Calculated properties

compound & system & method & remark & log₁₀(k_TST/s⁻¹) per bond (80 °C, [etchant] = 1 M) \\
\hline
oxidation of the silicon–hydrogen bond of SiHF₂-H with H₂O₂ in aqueous medium & 3 additional explicit water molecules, 1 M etchant, stepwise oxidation & PBE0-D3(BJ)/SMD//B3LYP-D4 & this method missed its lab check; the change with temperature is unreliable & 1.3 \\